First-principles data

According to DFT-r2SCAN, interstitial H in amorphous In-Si oxide (In:Si = 5:1) (charge +1, as a hydroxyl whose O is bonded to In at 2.12 Å, In at 2.19 Å, In at 2.30 Å, with the next O 1.99 Å from H) (remark: a learned potential made the glass; this method's wavenumbers just missed their lab check) has a harmonic O-H stretching frequency of 3506 cm-1, an O–H bond length of 0.978 angstrom and a Bader net charge on hydrogen of 0.62 e. According to DFT-r2SCAN, interstitial H in amorphous In-Ta-O with an In/Ta atomic ratio of 5/1 (hydroxyl on Ta and In (O–metal distances 2.13 and 2.19 Å in that order), charge +1, closest O to H outside the hydroxyl at 1.62 Å) (remark: a learned potential made the glass; this method's wavenumbers just missed their lab check) has a harmonic O-H stretching frequency of 3009 cm-1, an O–H bond length of 0.998 angstrom and a Bader net charge on hydrogen of 0.61 e.